Calculated properties

Crystal	Space group	Case	Theory	Remark	Result
gas-phase silylation Ti(N(CH3)2)3Cp + SiH4 → Ti(N(CH3)2)3(SiH3) + CpH	-	-	transition-state theory with Eckart tunneling on ωB97M-V//ωB97X-D3(BJ)	not checked against measurements	log₁₀ of the second-order rate constant (cm³ molecule⁻¹ s⁻¹) in the infinite-pressure limit at 100 °C -48.1; log₁₀ of the second-order rate constant (cm³ molecule⁻¹ s⁻¹) in the infinite-pressure limit at 200 °C -40.8; log₁₀ of the second-order rate constant (cm³ molecule⁻¹ s⁻¹) in the infinite-pressure limit at 300 °C -36.0; log₁₀ of the second-order rate constant (cm³ molecule⁻¹ s⁻¹) in the infinite-pressure limit at 400 °C -32.6
ruthenium monosilicide	No. 221	interstitial F atom, p(HF) = p(H2) = 1 bar, assuming no compound formation	PBEsol on rescaled r2SCAN geometries	not checked against measurements	common logarithm of the equilibrium F-to-host atom ratio in solid solution at 100 °C -77.2; common logarithm of the equilibrium F-to-host atom ratio in solid solution at 400 °C -44.7; common logarithm of the equilibrium F-to-host atom ratio in solid solution at 800 °C -29.6
amorphous InGaZnO4 (a-InGaZnO4)	-	O atom (bonded to 2 In and 1 Ga at 1.86 to 2.14 Å), melt-quench model no. 8, without defects	r2SCAN with semicore states	such values missed their lab check; a learned potential made the glass	¹⁷O quadrupole coupling constant (C_Q) 4.35 MHz
the gas-phase reaction Y(iPr)3 → YH(iPr)2 + propene	-	-	transition-state theory on ωB97M(2)//PBE0-D3(BJ)	not checked against measurements; the saddle lies below the separated products	log10 k∞ (s⁻¹) at 200 °C 5.6; log10 k∞ (s⁻¹) at 300 °C 6.8; log10 k∞ (s⁻¹) at 400 °C 7.7
amorphous Ga2O3	-	O atom (bonded to 3 Ga; 3.71 Å from the defect) at interstitial H (charge -1; as a hydroxyl; nearest metals Ga at 2.5 Å, Ga at 2.5 Å, Ga at 2.6 Å, Ga at 2.7 Å and Ga at 2.7 Å)	LAK on r2SCAN geometries	such values missed their lab check; a learned potential made the glass; metals trap two of the electrons, and in HSE06 such forms are almost never as stable as charge +1; includes a lasting rearrangement of the glass	¹⁷O quadrupole coupling constant (C_Q) 5.79 MHz
Al(acac)3 adsorbed on α-cristobalite SiO2(101) with 4.9 single silanols per nm²	-	molecularly adsorbed at 0.61 per nm²	r2SCAN+rVV10	-	net Bader charge of the adsorbate 0.07 e; ΔE_vac on adsorption -0.83 eV
outward hopping of O atoms at the IrAl(110) surface with Al/Ir termination	-	2.0 O nm⁻², initial state: lowest-energy site 2.15–4.3 Å deep, final state: lowest-energy site ≤ 2.15 Å deep	r2SCAN+rVV10 + harmonic transition-state theory on rescaled rev-vdW-DF2 geometries and vibrations	not checked against measurements; a whole plane shifted sideways, so it may depend on the slab's size	log₁₀(k/s⁻¹) at 200 °C 5.6; log₁₀(k/s⁻¹) at 300 °C 6.9; log₁₀(k/s⁻¹) at 400 °C 7.8
substitutional N on the O site in amorphous Ga-Zn-O (Ga:Zn = 2:1)	-	O site originally coordinated by three Ga atoms at 1.86, 1.92 and 2.02 Å	DD-PBE0	a learned potential made the glass; not checked against measurements, and a related check on crystals missed; one site in one model; includes a lasting rearrangement of the glass	transition level (-/+) below E_c 2.08 eV; transition level (-/+) above E_v 2.01 eV
conversion of adsorbed CH2C and adsorbed oxygen into adsorbed CHC and adsorbed OH on Mo(321)	-	-	rev-vdW-DF2	not checked against measurements	energy of reaction with all species adsorbed separately 0.07 eV
Σ59 (3 3 10)[1-10] symmetric tilt grain boundary in bcc W	-	-	r2SCAN	-	site-to-nucleus distance of the largest interstitial site 2.28 Å
AlN (wurtzite), Mg content 8.33% and Ti content 8.33% of cation sites	-	unstressed single-domain crystal, disorder represented by a single Al40Mg4Ti4N48 quasirandom cell	r2SCAN	not checked against measurements	elastic constant C11 367 GPa; elastic constant C12 139 GPa; elastic constant C13 113 GPa; elastic constant C33 312 GPa; elastic constant C44 113 GPa
HfO2 in space group Pca2₁ (No. 29)	-	film constrained in plane to the (111) net of the polar phase, biaxially strained by -3%, in its own energetically favored orientation	HSE06 on r2SCAN+rVV10 geometries	not checked against measurements	theoretical energy gap 6.11 eV
H-covered 4H-SiC(0001) with one adatom bound to each topmost Si	-	etch step (*C)2SiH2 + H(g) → (*C)SiH3 + *C• (H• breaking the Si-C back bond, from the Si side; once the site has reacted with 1 H2), 0.98 nm² supercell	r2SCAN+rVV10	not checked against measurements; on the hexagonally stacked one of this polytype's two terraces	E_ads = E(surface + reactant) − E(surface) − E(reactant) -0.08 eV
bond scission of adsorbed CH3CH2CH2CH3 that gives CH3CH2CH2CH2* and H* on iridium (111)	-	-	harmonic transition-state theory on RPBE//rev-vdW-DF2	-	lg(k_rev/s⁻¹) at 300 °C, site-normalised, unit coverages 7.3; log10 of the reactive sticking coefficient at 300 °C -13.5
diamond cubic Si	Fd-3m	Mg on Si's site, charge +1, spin 3/2, about Td symmetry, nucleus: Si with 4 Si at 2.33 to 2.36 Å, 3.9 Å from the atom with the most spin, mean of 12 alike	HSE06	-	N↑ − N↓ in the atom's Voronoi cell 0.030 electrons; integrated p spin density inside the atomic PAW sphere 0.009 electrons; d-projected spin magnetization within the atom's PAW sphere 0.004 electrons
β-Si3N4(0001) surface with 6.0 NH2 and 6.0 NH groups per nm²	-	N atom (in Cl4H2NSi2; bonded to 2 H and Si; donating an H bond to N) of the adsorbed product of the step N-Si(SiCl3)Cl2* + NH3 → N-Si(SiCl3)Cl(NH2)* + HCl (earlier: Si2Cl6 binds at N-H and loses Cl as HCl; SiCl3 = trichlorosilyl), adsorption density 0.67 nm⁻²	HSE06 ΔSCF on r2SCAN+rVV10 geometries	not checked against measurements; the product may have lower forms	nitrogen 1s core-electron binding energy shift (ΔCEBE) from N bonded to 3 H in gaseous NH3 -3.03 eV